Relaxed structures from a DFT study of an adlayer of CH3O on Al-terminated Ni2Al3(10-11)

They can include metastable forms and reference structures, such as a clean host or a free molecule. Learned potentials proposed many of the starting structures, and made any amorphous part.

A slab (Al60CH3Ni30O), relaxed in rev-vdW-DF2 with the first 50 atoms held:
95
Lattice="11.7163 0 0 -5.5533 10.3166 0 0 0 25" pbc="T T F"
Al 5.361 1.13 6
Al 1.908 3.193 6
Al -1.546 5.256 6
Al 6.716 7.32 6
Al 3.262 9.383 6
Al 2.685 0.572 6.107
Al 8.154 1.882 6.054
Al -0.769 2.635 6.107
Al 4.7 3.946 6.054
Al 7.493 4.698 6.107
Al 1.246 6.009 6.054
Al 4.039 6.762 6.107
Al -2.208 8.072 6.054
Al 0.585 8.825 6.107
Al 6.055 10.136 6.054
Ni 9.837 0.777 7.418
Ni 6.383 2.841 7.418
Ni 2.929 4.904 7.418
Ni -0.524 6.967 7.418
Ni -3.978 9.031 7.418
Ni 7.162 0.221 7.528
Ni 3.708 2.284 7.528
Ni 0.254 4.348 7.528
Ni -3.2 6.411 7.528
Ni 5.063 8.474 7.528
Al 2.598 0.427 8.839
Al -0.856 2.49 8.839
Al 7.407 4.553 8.839
Al 3.953 6.617 8.839
Al 0.499 8.68 8.839
Al 5.391 1.179 8.892
Al 8.184 1.932 8.946
Al 1.937 3.243 8.892
Al 4.73 3.995 8.946
Al -1.517 5.306 8.892
Al 1.276 6.059 8.946
Al 6.746 7.369 8.892
Al -2.178 8.122 8.946
Al 3.292 9.433 8.892
Al 6.085 10.185 8.946
Ni 7.074 0.074 10.257
Ni 3.62 2.138 10.257
Ni 0.166 4.201 10.257
Ni -3.287 6.264 10.257
Ni 4.975 8.328 10.257
Ni 0.945 1.582 10.366
Ni 9.207 3.645 10.366
Ni 5.753 5.708 10.366
Ni 2.299 7.771 10.366
Ni -1.155 9.835 10.366
Al 4.65 3.873 11.645
Al -2.251 7.999 11.635
Al 6.022 10.056 11.638
Al 2.611 0.43 11.714
Al 8.093 1.792 11.655
Al -0.826 2.527 11.73
Al 7.406 4.567 11.707
Al -1.506 5.361 11.723
Al 1.186 5.904 11.679
Al 3.966 6.621 11.704
Al 0.515 8.735 11.742
Al 3.34 9.476 11.73
Al 5.398 1.222 11.788
Al 1.972 3.281 11.784
Al 6.772 7.407 11.783
Ni 2.195 7.621 13.11
Ni 9.877 0.855 13.237
Ni 0.832 1.403 13.229
Ni 9.111 3.471 13.164
Ni 5.634 5.502 13.242
Ni -0.469 7.025 13.169
Ni 6.429 2.917 13.293
Ni 2.949 5.026 13.337
Ni -3.916 9.122 13.292
Ni -1.256 9.614 13.291
Al 2.792 0.769 14.425
Al 4.443 3.54 14.379
Al 7.594 4.801 14.436
Al -1.424 5.176 14.389
Al 4.087 6.91 14.419
Al -2.379 7.691 14.368
Al 3.149 9.428 14.392
Al 5.845 9.817 14.391
Al 5.487 1 14.491
Al 8.063 1.713 14.478
Al -0.804 2.603 14.533
Al 1.738 3.305 14.483
Al 6.706 7.299 14.494
Al 1.15 5.997 14.641
Al 0.571 8.67 14.648
O 0.823 7.316 16.008
H 2.566 7.75 17.096
C 1.507 7.475 17.26
H 1.461 6.53 17.82
H 1.02 8.269 17.844

A slab (Al60CH3Ni30O), relaxed in rev-vdW-DF2 with the first 50 atoms held:
95
Lattice="11.7163 0 0 -5.5533 10.3166 0 0 0 25" pbc="T T F"
Al 5.361 1.13 6
Al 1.908 3.193 6
Al -1.546 5.256 6
Al 6.716 7.32 6
Al 3.262 9.383 6
Al 2.685 0.572 6.107
Al 8.154 1.882 6.054
Al -0.769 2.635 6.107
Al 4.7 3.946 6.054
Al 7.493 4.698 6.107
Al 1.246 6.009 6.054
Al 4.039 6.762 6.107
Al -2.208 8.072 6.054
Al 0.585 8.825 6.107
Al 6.055 10.136 6.054
Ni 9.837 0.777 7.418
Ni 6.383 2.841 7.418
Ni 2.929 4.904 7.418
Ni -0.524 6.967 7.418
Ni -3.978 9.031 7.418
Ni 7.162 0.221 7.528
Ni 3.708 2.284 7.528
Ni 0.254 4.348 7.528
Ni -3.2 6.411 7.528
Ni 5.063 8.474 7.528
Al 2.598 0.427 8.839
Al -0.856 2.49 8.839
Al 7.407 4.553 8.839
Al 3.953 6.617 8.839
Al 0.499 8.68 8.839
Al 5.391 1.179 8.892
Al 8.184 1.932 8.946
Al 1.937 3.243 8.892
Al 4.73 3.995 8.946
Al -1.517 5.306 8.892
Al 1.276 6.059 8.946
Al 6.746 7.369 8.892
Al -2.178 8.122 8.946
Al 3.292 9.433 8.892
Al 6.085 10.185 8.946
Ni 7.074 0.074 10.257
Ni 3.62 2.138 10.257
Ni 0.166 4.201 10.257
Ni -3.287 6.264 10.257
Ni 4.975 8.328 10.257
Ni 0.945 1.582 10.366
Ni 9.207 3.645 10.366
Ni 5.753 5.708 10.366
Ni 2.299 7.771 10.366
Ni -1.155 9.835 10.366
Al 4.656 3.872 11.635
Al 1.214 5.93 11.638
Al 6.004 10.062 11.645
Al 2.598 0.441 11.707
Al 5.402 1.234 11.723
Al 8.094 1.778 11.679
Al -0.842 2.495 11.704
Al 7.422 4.609 11.742
Al -1.468 5.35 11.73
Al 3.966 6.62 11.714
Al -2.269 7.982 11.655
Al 0.529 8.716 11.73
Al 1.964 3.281 11.783
Al 6.753 7.412 11.788
Al 3.326 9.471 11.784
Ni 9.103 3.494 13.109
Ni 0.826 1.375 13.241
Ni 6.439 2.898 13.17
Ni -0.484 7.045 13.237
Ni 2.187 7.593 13.229
Ni -1.251 9.661 13.164
Ni 9.857 0.9 13.337
Ni 2.992 4.995 13.292
Ni 5.652 5.487 13.291
Ni -3.933 9.106 13.293
Al 2.786 0.675 14.436
Al 5.484 1.05 14.39
Al -0.721 2.784 14.418
Al 4.529 3.565 14.368
Al -1.66 5.301 14.392
Al 1.036 5.691 14.391
Al 4.147 6.959 14.424
Al 5.797 9.73 14.379
Al 1.899 3.172 14.493
Al 6.841 7.189 14.491
Al -2.298 7.903 14.478
Al 0.551 8.794 14.533
Al 3.093 9.495 14.483
Al 8.058 1.871 14.642
Al 7.479 4.543 14.648
O 7.733 3.19 16.009
H 9.483 3.611 17.092
C 8.421 3.351 17.259
H 8.363 2.41 17.826
H 7.944 4.155 17.837

A slab (Al60CH3Ni30O), relaxed in rev-vdW-DF2 with the first 50 atoms held:
95
Lattice="11.7163 0 0 -5.5533 10.3166 0 0 0 25" pbc="T T F"
Al 5.361 1.13 6
Al 1.908 3.193 6
Al -1.546 5.256 6
Al 6.716 7.32 6
Al 3.262 9.383 6
Al 2.685 0.572 6.107
Al 8.154 1.882 6.054
Al -0.769 2.635 6.107
Al 4.7 3.946 6.054
Al 7.493 4.698 6.107
Al 1.246 6.009 6.054
Al 4.039 6.762 6.107
Al -2.208 8.072 6.054
Al 0.585 8.825 6.107
Al 6.055 10.136 6.054
Ni 9.837 0.777 7.418
Ni 6.383 2.841 7.418
Ni 2.929 4.904 7.418
Ni -0.524 6.967 7.418
Ni -3.978 9.031 7.418
Ni 7.162 0.221 7.528
Ni 3.708 2.284 7.528
Ni 0.254 4.348 7.528
Ni -3.2 6.411 7.528
Ni 5.063 8.474 7.528
Al 2.598 0.427 8.839
Al -0.856 2.49 8.839
Al 7.407 4.553 8.839
Al 3.953 6.617 8.839
Al 0.499 8.68 8.839
Al 5.391 1.179 8.892
Al 8.184 1.932 8.946
Al 1.937 3.243 8.892
Al 4.73 3.995 8.946
Al -1.517 5.306 8.892
Al 1.276 6.059 8.946
Al 6.746 7.369 8.892
Al -2.178 8.122 8.946
Al 3.292 9.433 8.892
Al 6.085 10.185 8.946
Ni 7.074 0.074 10.257
Ni 3.62 2.138 10.257
Ni 0.166 4.201 10.257
Ni -3.287 6.264 10.257
Ni 4.975 8.328 10.257
Ni 0.945 1.582 10.366
Ni 9.207 3.645 10.366
Ni 5.753 5.708 10.366
Ni 2.299 7.771 10.366
Ni -1.155 9.835 10.366
Al 8.099 1.789 11.63
Al 4.655 3.86 11.621
Al 1.197 5.924 11.641
Al 2.6 0.446 11.723
Al -0.83 2.518 11.728
Al 7.412 4.575 11.694
Al 3.972 6.648 11.695
Al -2.254 7.978 11.657
Al 0.506 8.699 11.725
Al 6.006 10.057 11.652
Al 5.406 1.211 11.765
Al 1.975 3.282 11.756
Al -1.488 5.335 11.796
Al 6.772 7.414 11.769
Al 3.316 9.47 11.769
Ni 9.099 3.467 13.132
Ni 6.411 2.91 13.238
Ni 3.016 5.002 13.2
Ni 5.646 5.519 13.183
Ni 2.189 7.589 13.193
Ni -1.277 9.647 13.21
Ni 9.875 0.854 13.278
Ni 0.808 1.4 13.273
Ni -0.481 7.02 13.307
Ni -3.927 9.105 13.288
Al 7.99 1.65 14.406
Al 1.872 3.221 14.445
Al 4.509 3.646 14.385
Al 7.511 4.716 14.439
Al 1.13 5.732 14.404
Al 4.089 6.838 14.444
Al -2.361 7.793 14.45
Al 5.865 9.821 14.425
Al 2.729 0.664 14.481
Al 5.365 1.093 14.47
Al -0.818 2.647 14.528
Al 6.719 7.27 14.476
Al 0.605 8.86 14.486
Al 3.214 9.375 14.468
Al -1.602 5.204 14.564
O -1.259 3.837 15.924
H 0.415 4.346 17.081
C -0.631 4.01 17.204
H -0.643 3.055 17.747
H -1.193 4.764 17.774

A slab (Al60CH3Ni30O), relaxed in rev-vdW-DF2 with the first 50 atoms held:
95
Lattice="11.7163 0 0 -5.5533 10.3166 0 0 0 25" pbc="T T F"
Al 5.361 1.13 6
Al 1.908 3.193 6
Al -1.546 5.256 6
Al 6.716 7.32 6
Al 3.262 9.383 6
Al 2.685 0.572 6.107
Al 8.154 1.882 6.054
Al -0.769 2.635 6.107
Al 4.7 3.946 6.054
Al 7.493 4.698 6.107
Al 1.246 6.009 6.054
Al 4.039 6.762 6.107
Al -2.208 8.072 6.054
Al 0.585 8.825 6.107
Al 6.055 10.136 6.054
Ni 9.837 0.777 7.418
Ni 6.383 2.841 7.418
Ni 2.929 4.904 7.418
Ni -0.524 6.967 7.418
Ni -3.978 9.031 7.418
Ni 7.162 0.221 7.528
Ni 3.708 2.284 7.528
Ni 0.254 4.348 7.528
Ni -3.2 6.411 7.528
Ni 5.063 8.474 7.528
Al 2.598 0.427 8.839
Al -0.856 2.49 8.839
Al 7.407 4.553 8.839
Al 3.953 6.617 8.839
Al 0.499 8.68 8.839
Al 5.391 1.179 8.892
Al 8.184 1.932 8.946
Al 1.937 3.243 8.892
Al 4.73 3.995 8.946
Al -1.517 5.306 8.892
Al 1.276 6.059 8.946
Al 6.746 7.369 8.892
Al -2.178 8.122 8.946
Al 3.292 9.433 8.892
Al 6.085 10.185 8.946
Ni 7.074 0.074 10.257
Ni 3.62 2.138 10.257
Ni 0.166 4.201 10.257
Ni -3.287 6.264 10.257
Ni 4.975 8.328 10.257
Ni 0.945 1.582 10.366
Ni 9.207 3.645 10.366
Ni 5.753 5.708 10.366
Ni 2.299 7.771 10.366
Ni -1.155 9.835 10.366
Al 4.645 3.853 11.63
Al 1.202 5.923 11.621
Al -2.257 7.988 11.642
Al 2.605 0.446 11.725
Al 8.105 1.804 11.652
Al -0.854 2.509 11.723
Al 7.433 4.582 11.729
Al 3.958 6.638 11.694
Al 0.518 8.711 11.695
Al 6.008 10.041 11.657
Al 5.415 1.216 11.769
Al 1.952 3.275 11.765
Al -1.479 5.345 11.756
Al 6.774 7.398 11.796
Al 3.317 9.477 11.769
Ni 5.645 5.531 13.132
Ni 0.822 1.394 13.21
Ni 2.957 4.973 13.237
Ni -0.438 7.065 13.201
Ni 2.192 7.582 13.183
Ni -1.265 9.652 13.193
Ni 9.888 0.852 13.288
Ni 6.421 2.917 13.278
Ni 9.071 3.463 13.273
Ni -3.935 9.083 13.307
Al 7.964 1.566 14.424
Al 4.536 3.713 14.406
Al -1.581 5.284 14.445
Al 1.055 5.71 14.385
Al 4.057 6.779 14.439
Al -2.324 7.795 14.405
Al 0.636 8.902 14.443
Al 2.705 0.606 14.486
Al 5.312 1.122 14.469
Al -0.725 2.727 14.481
Al 1.911 3.156 14.47
Al 7.444 4.71 14.529
Al 3.266 9.333 14.476
Al 5.902 9.857 14.45
Al 6.66 7.268 14.566
O 7.003 5.9 15.924
H -3.047 6.424 17.086
C 7.63 6.069 17.206
H 7.636 5.106 17.738
H 7.054 6.804 17.786

A slab (Al60CH3Ni30O), relaxed in rev-vdW-DF2 with the first 50 atoms held:
95
Lattice="11.7163 0 0 -5.5533 10.3166 0 0 0 25" pbc="T T F"
Al 5.361 1.13 6
Al 1.908 3.193 6
Al -1.546 5.256 6
Al 6.716 7.32 6
Al 3.262 9.383 6
Al 2.685 0.572 6.107
Al 8.154 1.882 6.054
Al -0.769 2.635 6.107
Al 4.7 3.946 6.054
Al 7.493 4.698 6.107
Al 1.246 6.009 6.054
Al 4.039 6.762 6.107
Al -2.208 8.072 6.054
Al 0.585 8.825 6.107
Al 6.055 10.136 6.054
Ni 9.837 0.777 7.418
Ni 6.383 2.841 7.418
Ni 2.929 4.904 7.418
Ni -0.524 6.967 7.418
Ni -3.978 9.031 7.418
Ni 7.162 0.221 7.528
Ni 3.708 2.284 7.528
Ni 0.254 4.348 7.528
Ni -3.2 6.411 7.528
Ni 5.063 8.474 7.528
Al 2.598 0.427 8.839
Al -0.856 2.49 8.839
Al 7.407 4.553 8.839
Al 3.953 6.617 8.839
Al 0.499 8.68 8.839
Al 5.391 1.179 8.892
Al 8.184 1.932 8.946
Al 1.937 3.243 8.892
Al 4.73 3.995 8.946
Al -1.517 5.306 8.892
Al 1.276 6.059 8.946
Al 6.746 7.369 8.892
Al -2.178 8.122 8.946
Al 3.292 9.433 8.892
Al 6.085 10.185 8.946
Ni 7.074 0.074 10.257
Ni 3.62 2.138 10.257
Ni 0.166 4.201 10.257
Ni -3.287 6.264 10.257
Ni 4.975 8.328 10.257
Ni 0.945 1.582 10.366
Ni 9.207 3.645 10.366
Ni 5.753 5.708 10.366
Ni 2.299 7.771 10.366
Ni -1.155 9.835 10.366
Al 4.652 3.861 11.639
Al 1.192 5.929 11.623
Al -2.263 7.981 11.628
Al 2.61 0.46 11.727
Al 8.09 1.798 11.657
Al -0.839 2.505 11.724
Al 7.42 4.568 11.724
Al 3.972 6.649 11.698
Al 0.514 8.695 11.693
Al 6.008 10.055 11.652
Al 5.401 1.214 11.805
Al 1.956 3.296 11.751
Al -1.497 5.335 11.765
Al 6.768 7.409 11.771
Al 3.317 9.478 11.767
Ni -1.264 9.648 13.141
Ni 9.1 3.449 13.211
Ni 2.973 5.026 13.205
Ni 5.642 5.522 13.196
Ni -0.474 7.025 13.233
Ni 2.185 7.592 13.186
Ni 9.876 0.858 13.284
Ni 0.844 1.381 13.264
Ni 6.411 2.905 13.311
Ni -3.928 9.105 13.284
Al 7.978 1.609 14.447
Al 1.933 3.185 14.437
Al 4.502 3.695 14.395
Al 1.077 5.714 14.39
Al 4.079 6.835 14.448
Al -2.348 7.795 14.393
Al 0.6 8.864 14.431
Al 5.873 9.834 14.429
Al 2.717 0.565 14.514
Al -0.717 2.707 14.488
Al 7.52 4.743 14.48
Al -1.567 5.234 14.47
Al 6.717 7.281 14.47
Al 3.232 9.359 14.474
Al 5.334 1.064 14.58
O 3.923 0.848 15.945
H -1.284 9.301 16.87
C 4.034 0.036 17.125
H 3.083 0.069 17.677
H 4.841 0.431 17.76

A slab (Al60C3H9Ni30O3), relaxed in rev-vdW-DF2 with the first 50 atoms held:
105
Lattice="11.7163 0 0 -5.5533 10.3166 0 0 0 25" pbc="T T F"
Al 5.361 1.13 6
Al 1.908 3.193 6
Al -1.546 5.256 6
Al 6.716 7.32 6
Al 3.262 9.383 6
Al 2.685 0.572 6.107
Al 8.154 1.882 6.054
Al -0.769 2.635 6.107
Al 4.7 3.946 6.054
Al 7.493 4.698 6.107
Al 1.246 6.009 6.054
Al 4.039 6.762 6.107
Al -2.208 8.072 6.054
Al 0.585 8.825 6.107
Al 6.055 10.136 6.054
Ni 9.837 0.777 7.418
Ni 6.383 2.841 7.418
Ni 2.929 4.904 7.418
Ni -0.524 6.967 7.418
Ni -3.978 9.031 7.418
Ni 7.162 0.221 7.528
Ni 3.708 2.284 7.528
Ni 0.254 4.348 7.528
Ni -3.2 6.411 7.528
Ni 5.063 8.474 7.528
Al 2.598 0.427 8.839
Al -0.856 2.49 8.839
Al 7.407 4.553 8.839
Al 3.953 6.617 8.839
Al 0.499 8.68 8.839
Al 5.391 1.179 8.892
Al 8.184 1.932 8.946
Al 1.937 3.243 8.892
Al 4.73 3.995 8.946
Al -1.517 5.306 8.892
Al 1.276 6.059 8.946
Al 6.746 7.369 8.892
Al -2.178 8.122 8.946
Al 3.292 9.433 8.892
Al 6.085 10.185 8.946
Ni 7.074 0.074 10.257
Ni 3.62 2.138 10.257
Ni 0.166 4.201 10.257
Ni -3.287 6.264 10.257
Ni 4.975 8.328 10.257
Ni 0.945 1.582 10.366
Ni 9.207 3.645 10.366
Ni 5.753 5.708 10.366
Ni 2.299 7.771 10.366
Ni -1.155 9.835 10.366
Al 4.65 3.875 11.626
Al 1.217 5.935 11.618
Al 2.592 0.436 11.712
Al 5.398 1.251 11.704
Al 8.095 1.787 11.687
Al -0.855 2.492 11.705
Al -1.45 5.345 11.701
Al 3.955 6.628 11.707
Al -2.272 7.97 11.682
Al 0.548 8.736 11.727
Al 6.013 10.051 11.665
Al 1.955 3.278 11.78
Al 7.441 4.63 11.767
Al 6.763 7.408 11.813
Al 3.333 9.467 11.793
Ni -0.46 7.064 13.12
Ni -1.237 9.667 13.105
Ni 0.816 1.387 13.235
Ni 6.441 2.916 13.187
Ni 9.076 3.502 13.164
Ni 5.66 5.511 13.21
Ni 9.873 0.881 13.342
Ni 2.972 4.993 13.268
Ni 2.171 7.587 13.268
Ni -3.884 9.078 13.386
Al 5.487 1.049 14.327
Al -1.714 5.38 14.324
Al 0.979 5.665 14.336
Al 2.794 0.671 14.421
Al -0.723 2.823 14.412
Al 4.53 3.609 14.357
Al 4.142 6.908 14.415
Al 5.832 9.739 14.411
Al 1.908 3.168 14.492
Al 6.861 7.166 14.549
Al 3.088 9.461 14.494
Al 8.079 1.819 14.637
Al -2.128 7.969 14.644
Al 0.483 8.74 14.62
Al 7.405 4.462 14.794
O 7.085 5.895 15.992
O -0.767 8.338 16.01
O 7.821 3.061 16.076
H 6.037 2.396 16.961
H -1.237 10.121 17.013
C 7.054 2.735 17.243
C 7.782 6.149 17.224
H -3.402 7.113 17.166
C -0.916 9.082 17.222
H 8.523 5.359 17.421
H 7.556 1.926 17.796
H 0.046 9.11 17.758
H 6.966 3.618 17.892
H -1.67 8.597 17.861
H 7.048 6.194 18.044

A slab (Al60C3H9Ni30O3), relaxed in rev-vdW-DF2 with the first 50 atoms held:
105
Lattice="11.7163 0 0 -5.5533 10.3166 0 0 0 25" pbc="T T F"
Al 5.361 1.13 6
Al 1.908 3.193 6
Al -1.546 5.256 6
Al 6.716 7.32 6
Al 3.262 9.383 6
Al 2.685 0.572 6.107
Al 8.154 1.882 6.054
Al -0.769 2.635 6.107
Al 4.7 3.946 6.054
Al 7.493 4.698 6.107
Al 1.246 6.009 6.054
Al 4.039 6.762 6.107
Al -2.208 8.072 6.054
Al 0.585 8.825 6.107
Al 6.055 10.136 6.054
Ni 9.837 0.777 7.418
Ni 6.383 2.841 7.418
Ni 2.929 4.904 7.418
Ni -0.524 6.967 7.418
Ni -3.978 9.031 7.418
Ni 7.162 0.221 7.528
Ni 3.708 2.284 7.528
Ni 0.254 4.348 7.528
Ni -3.2 6.411 7.528
Ni 5.063 8.474 7.528
Al 2.598 0.427 8.839
Al -0.856 2.49 8.839
Al 7.407 4.553 8.839
Al 3.953 6.617 8.839
Al 0.499 8.68 8.839
Al 5.391 1.179 8.892
Al 8.184 1.932 8.946
Al 1.937 3.243 8.892
Al 4.73 3.995 8.946
Al -1.517 5.306 8.892
Al 1.276 6.059 8.946
Al 6.746 7.369 8.892
Al -2.178 8.122 8.946
Al 3.292 9.433 8.892
Al 6.085 10.185 8.946
Ni 7.074 0.074 10.257
Ni 3.62 2.138 10.257
Ni 0.166 4.201 10.257
Ni -3.287 6.264 10.257
Ni 4.975 8.328 10.257
Ni 0.945 1.582 10.366
Ni 9.207 3.645 10.366
Ni 5.753 5.708 10.366
Ni 2.299 7.771 10.366
Ni -1.155 9.835 10.366
Al 4.649 3.874 11.626
Al 1.218 5.935 11.616
Al 2.593 0.437 11.713
Al 5.399 1.251 11.704
Al 8.095 1.789 11.688
Al -0.856 2.491 11.704
Al -1.451 5.342 11.706
Al 3.954 6.63 11.707
Al -2.272 7.969 11.682
Al 0.547 8.736 11.723
Al 6.013 10.05 11.664
Al 1.954 3.277 11.779
Al 7.443 4.631 11.767
Al 6.763 7.409 11.809
Al 3.332 9.468 11.794
Ni -0.458 7.064 13.114
Ni -1.236 9.667 13.107
Ni 0.816 1.385 13.235
Ni 6.439 2.92 13.186
Ni 9.075 3.504 13.168
Ni 5.659 5.514 13.205
Ni 9.874 0.883 13.34
Ni 2.971 4.99 13.265
Ni 2.166 7.587 13.272
Ni -3.886 9.075 13.382
Al 5.465 1.067 14.332
Al -1.719 5.387 14.332
Al 0.976 5.655 14.328
Al 2.787 0.658 14.429
Al -0.721 2.827 14.411
Al 4.534 3.625 14.362
Al 4.138 6.905 14.414
Al 5.836 9.744 14.412
Al 1.913 3.161 14.49
Al 6.857 7.168 14.542
Al 3.097 9.458 14.496
Al 8.071 1.81 14.634
Al -2.125 7.982 14.647
Al 0.487 8.773 14.604
Al 7.404 4.459 14.798
O 7.071 5.9 15.985
O -0.772 8.437 15.997
O 7.824 3.057 16.074
H 6.056 2.392 16.991
H -0.417 6.631 17.002
C 7.734 6.163 17.233
H -3.59 7.193 17.239
C -0.497 7.718 17.202
C 7.079 2.728 17.253
H 8.576 5.468 17.381
H 0.452 8.073 17.634
H 7.589 1.916 17.793
H 7.007 3.608 17.908
H -1.306 7.889 17.928
H 7.007 6.054 18.052

A slab (Al60C3H9Ni30O3), relaxed in rev-vdW-DF2 with the first 50 atoms held:
105
Lattice="11.7163 0 0 -5.5533 10.3166 0 0 0 25" pbc="T T F"
Al 5.361 1.13 6
Al 1.908 3.193 6
Al -1.546 5.256 6
Al 6.716 7.32 6
Al 3.262 9.383 6
Al 2.685 0.572 6.107
Al 8.154 1.882 6.054
Al -0.769 2.635 6.107
Al 4.7 3.946 6.054
Al 7.493 4.698 6.107
Al 1.246 6.009 6.054
Al 4.039 6.762 6.107
Al -2.208 8.072 6.054
Al 0.585 8.825 6.107
Al 6.055 10.136 6.054
Ni 9.837 0.777 7.418
Ni 6.383 2.841 7.418
Ni 2.929 4.904 7.418
Ni -0.524 6.967 7.418
Ni -3.978 9.031 7.418
Ni 7.162 0.221 7.528
Ni 3.708 2.284 7.528
Ni 0.254 4.348 7.528
Ni -3.2 6.411 7.528
Ni 5.063 8.474 7.528
Al 2.598 0.427 8.839
Al -0.856 2.49 8.839
Al 7.407 4.553 8.839
Al 3.953 6.617 8.839
Al 0.499 8.68 8.839
Al 5.391 1.179 8.892
Al 8.184 1.932 8.946
Al 1.937 3.243 8.892
Al 4.73 3.995 8.946
Al -1.517 5.306 8.892
Al 1.276 6.059 8.946
Al 6.746 7.369 8.892
Al -2.178 8.122 8.946
Al 3.292 9.433 8.892
Al 6.085 10.185 8.946
Ni 7.074 0.074 10.257
Ni 3.62 2.138 10.257
Ni 0.166 4.201 10.257
Ni -3.287 6.264 10.257
Ni 4.975 8.328 10.257
Ni 0.945 1.582 10.366
Ni 9.207 3.645 10.366
Ni 5.753 5.708 10.366
Ni 2.299 7.771 10.366
Ni -1.155 9.835 10.366
Al 4.655 3.866 11.63
Al -2.255 7.995 11.636
Al 2.603 0.428 11.716
Al 8.086 1.794 11.684
Al -0.843 2.512 11.719
Al -1.477 5.359 11.698
Al 1.206 5.905 11.662
Al 3.964 6.614 11.69
Al 0.533 8.75 11.727
Al 3.349 9.486 11.744
Al 6.019 10.056 11.658
Al 5.388 1.227 11.753
Al 1.967 3.275 11.787
Al 7.436 4.625 11.775
Al 6.766 7.402 11.808
Ni -0.438 7.043 13.106
Ni 2.211 7.627 13.109
Ni 0.828 1.403 13.234
Ni 6.431 2.898 13.216
Ni 9.085 3.502 13.156
Ni 5.647 5.492 13.215
Ni -1.238 9.629 13.244
Ni 9.869 0.89 13.314
Ni 2.951 5.022 13.319
Ni -3.925 9.106 13.326
Al -1.548 5.278 14.338
Al 2.799 0.736 14.425
Al 5.532 0.983 14.411
Al 4.486 3.557 14.352
Al 4.106 6.916 14.385
Al -2.295 7.787 14.38
Al 3.095 9.483 14.409
Al 5.828 9.776 14.411
Al -0.767 2.718 14.474
Al 1.806 3.272 14.494
Al 8.096 1.845 14.645
Al 1.104 5.94 14.591
Al 6.752 7.199 14.555
Al 0.567 8.633 14.641
Al 7.441 4.505 14.767
O 7.113 5.93 15.969
O 0.801 7.251 15.984
O 7.842 3.108 16.069
H 6.069 2.424 16.961
H 2.577 7.636 17.036
H -3.258 7.112 17.056
C 7.072 2.804 17.239
C 7.829 6.214 17.185
C 1.517 7.375 17.219
H 8.486 5.372 17.448
H 7.591 2.032 17.828
H 1.469 6.42 17.763
H 1.058 8.166 17.831
H 6.949 3.707 17.852
H 7.1 6.392 17.991

A slab (Al60C3H9Ni30O3), relaxed in rev-vdW-DF2 with the first 50 atoms held:
105
Lattice="11.7163 0 0 -5.5533 10.3166 0 0 0 25" pbc="T T F"
Al 5.361 1.13 6
Al 1.908 3.193 6
Al -1.546 5.256 6
Al 6.716 7.32 6
Al 3.262 9.383 6
Al 2.685 0.572 6.107
Al 8.154 1.882 6.054
Al -0.769 2.635 6.107
Al 4.7 3.946 6.054
Al 7.493 4.698 6.107
Al 1.246 6.009 6.054
Al 4.039 6.762 6.107
Al -2.208 8.072 6.054
Al 0.585 8.825 6.107
Al 6.055 10.136 6.054
Ni 9.837 0.777 7.418
Ni 6.383 2.841 7.418
Ni 2.929 4.904 7.418
Ni -0.524 6.967 7.418
Ni -3.978 9.031 7.418
Ni 7.162 0.221 7.528
Ni 3.708 2.284 7.528
Ni 0.254 4.348 7.528
Ni -3.2 6.411 7.528
Ni 5.063 8.474 7.528
Al 2.598 0.427 8.839
Al -0.856 2.49 8.839
Al 7.407 4.553 8.839
Al 3.953 6.617 8.839
Al 0.499 8.68 8.839
Al 5.391 1.179 8.892
Al 8.184 1.932 8.946
Al 1.937 3.243 8.892
Al 4.73 3.995 8.946
Al -1.517 5.306 8.892
Al 1.276 6.059 8.946
Al 6.746 7.369 8.892
Al -2.178 8.122 8.946
Al 3.292 9.433 8.892
Al 6.085 10.185 8.946
Ni 7.074 0.074 10.257
Ni 3.62 2.138 10.257
Ni 0.166 4.201 10.257
Ni -3.287 6.264 10.257
Ni 4.975 8.328 10.257
Ni 0.945 1.582 10.366
Ni 9.207 3.645 10.366
Ni 5.753 5.708 10.366
Ni 2.299 7.771 10.366
Ni -1.155 9.835 10.366
Al -2.253 8.007 11.634
Al 6.013 10.073 11.612
Al 2.61 0.45 11.701
Al 8.082 1.778 11.67
Al -0.814 2.523 11.72
Al 4.666 3.873 11.663
Al 7.41 4.583 11.729
Al -1.524 5.369 11.745
Al 1.171 5.905 11.692
Al 3.963 6.605 11.706
Al 0.514 8.725 11.748
Al 3.346 9.462 11.698
Al 5.401 1.226 11.803
Al 1.978 3.28 11.799
Al 6.763 7.428 11.765
Ni 9.862 0.841 13.128
Ni 9.133 3.471 13.076
Ni 2.188 7.609 13.121
Ni -0.496 7.017 13.213
Ni -3.928 9.18 13.222
Ni 0.805 1.403 13.274
Ni 5.652 5.488 13.297
Ni -1.238 9.661 13.259
Ni 6.476 2.906 13.363
Ni 2.947 5.024 13.357
Al 3.083 9.477 14.326
Al 5.783 9.771 14.32
Al 2.817 0.805 14.409
Al 4.434 3.51 14.389
Al -1.418 5.134 14.447
Al 4.114 6.954 14.405
Al -2.379 7.819 14.353
Al 5.583 0.982 14.502
Al 1.666 3.319 14.492
Al 7.605 4.724 14.493
Al 6.761 7.313 14.46
Al 8.209 1.799 14.625
Al -0.904 2.516 14.606
Al 1.148 6.002 14.672
Al 0.545 8.649 14.666
O 8.926 4.976 15.814
O 9.518 2.155 15.99
O 0.839 7.323 16.053
H 9.937 0.355 16.981
H -3.104 6.644 17.04
H 2.646 7.791 17.017
C -2.84 5.571 17.112
C 9.725 1.421 17.198
C 1.599 7.517 17.252
H -1.853 5.471 17.59
H 10.579 1.85 17.746
H 8.119 5.056 17.723
H 8.823 1.482 17.826
H 1.597 6.585 17.839
H 1.145 8.324 17.847
